Simulation summary

With rev-vdW-DF2, we obtain for HCl (space group Pnma) (P = 1.5 GPa) (remark: doubtful: the result may have an error that comes from the set-up or the analysis) a CBM effective mass of 0.54 mₑ. Calculations on PbGe2Cl6 (space group C2/m) (-1% uniaxial strain along [100]) with LMBJ yield a CBM effective mass of 0.68 mₑ.